silicon monoselenide (space group Cmc2_1, orthorhombic), (0 1 0) surface
functional: r2SCAN+rVV10
surface formation energy: 0.1 J/m^2

AlW2 (space group P4_2/mnm, tetragonal), (1 1 0) surface
functional: r2SCAN
surface formation energy: 2.7 J/m^2

Co5FeGa2 (space group I4/mmm, tetragonal), (1 1 4) surface
functional: r2SCAN
surface formation energy: 2.0 J/m^2

rubidium carbodiimide (space group C2/m, monoclinic), (2 0 -1) surface
functional: r2SCAN
surface formation energy: 0.3 J/m^2

cubic aluminum arsenide, (1 1 0) surface
functional: r2SCAN
surface formation energy: 0.9 J/m^2

Fe2Pt (space group Fd-3m), (110) surface
functional: r2SCAN
surface formation energy: 2.1 J/m^2

As2Ca2Cd (space group Cmc2_1, orthorhombic), (0 0 1) surface
functional: r2SCAN+rVV10
remark: may be polar
surface formation energy: 0.9 J/m^2

pilsenite (Bi4Te3), (0001) surface
functional: r2SCAN+D4
surface formation energy: 0.2 J/m^2

CaH4As2O8 (space group P-1), (1-21) surface
functional: r2SCAN+rVV10
surface formation energy: 0.5 J/m^2

AsNiZr2 (space group P2_1/m, monoclinic), (1 0 0) surface, no spin
functional: r2SCAN
surface formation energy: 1.8 J/m^2

NiPd (space group R-3m, rhombohedral), (0001) surface
functional: r2SCAN
surface formation energy: 1.8 J/m^2

Co5Ga2Mn (space group P4/mmm, tetragonal), (1 0 0) surface
functional: r2SCAN
surface formation energy: 2.1 J/m^2

AgAsO3 (space group R-3, rhombohedral), (11-20) surface
functional: r2SCAN
surface formation energy: 0.5 J/m^2

Au4MgPd (space group C2/m, monoclinic), (0 1 0) surface
functional: r2SCAN
surface formation energy: 1.1 J/m^2

Be2GeP4Si (space group I-4, tetragonal), (1 0 0) surface
functional: r2SCAN
surface formation energy: 1.2 J/m^2

Al2CoMn (space group I4/mmm, tetragonal), (1 0 1) surface
functional: r2SCAN
surface formation energy: 1.9 J/m^2

PbRu4Sc5 (space group P4/mmm, tetragonal), (0 0 1) surface
functional: r2SCAN
surface formation energy: 0.9 J/m^2

CaLaAlO4 (space group I4mm), (110) surface
functional: r2SCAN
surface formation energy: 1.4 J/m^2

Rb6Au2Se (space group R-3m), (01-15) surface
functional: r2SCAN+rVV10
surface formation energy: 0.2 J/m^2

Hf4NbScSi4 (space group Pm, monoclinic), (1 0 2) surface
functional: r2SCAN
surface formation energy: 2.4 J/m^2

ThCr2Si2-type Co2LaSi2, (1 0 2) surface
functional: r2SCAN
surface formation energy: 1.6 J/m^2

NiRh4Si2 (space group R-3m, rhombohedral), (01-12) surface
functional: r2SCAN
surface formation energy: 2.1 J/m^2

CdSnSb2 (space group I-42d), (112) surface
functional: r2SCAN
surface formation energy: 0.5 J/m^2

Ca5La (space group P-6m2), (10-10) surface
functional: r2SCAN
surface formation energy: 0.6 J/m^2

CF-type monocalcium aluminate, (1 1 1) surface
functional: r2SCAN+rVV10
surface formation energy: 2.0 J/m^2

CdSb2Si (space group I-42d, tetragonal), (1 0 0) surface
functional: r2SCAN+rVV10
surface formation energy: 0.7 J/m^2

B1 gallium(III) phosphide, (3 3 1) surface
functional: r2SCAN
surface formation energy: 0.1 J/m^2
measured: GaP (zinc-blende, F-43m): surface energy 1.9 J/m² ((110) face)

nickel diarsenide (space group C2/c, monoclinic), (2 0 1) surface, no spin
functional: r2SCAN
surface formation energy: 0.9 J/m^2

cotunnite-type calcium hydride (space group Pnma, orthorhombic), (1 0 0) surface
functional: r2SCAN
surface formation energy: 0.6 J/m^2

Sm2FeGe4 (space group Amm2), (001) surface
functional: r2SCAN
surface formation energy: 1.2 J/m^2

BeLu2Si (space group P2_1/m, monoclinic), (1 0 0) surface
functional: r2SCAN
surface formation energy: 1.1 J/m^2

RbMgI3 (space group P63/mmc), (20-21) surface
functional: r2SCAN+rVV10
surface formation energy: 0.2 J/m^2